Simulation summary

monoclinic HfO2, Sc–Zr defect pair (Sc_{Hf}–Zr_{Hf}), charge +1, spin 1, about C1 symmetry, nucleus: O with 1 Zr at 2.04 Å, 1 Hf at 2.07 Å and 1 Sc at 2.16 Å, 2.56 Å from the atom with the most spin; r2SCAN on HSE06 geometries; quadrupole coupling eQVzz/h of ¹⁷O: -2.26 MHz; net spin on the atom (in its Voronoi cell): 0.122 electrons
α-Al2O3 (space group R-3c), Hf on Al's site next to a vacancy of O, charge -1, spin 1, about C1 symmetry, nucleus: O with 4 Al at 1.86 to 1.96 Å, 3.44 Å from the atom with the most spin; r2SCAN on HSE06 geometries (remark: the ground state is unsure); quadrupole coupling eQVzz/h of ¹⁷O: 1.98 MHz; net spin on the atom (in its Voronoi cell): 0.037 electrons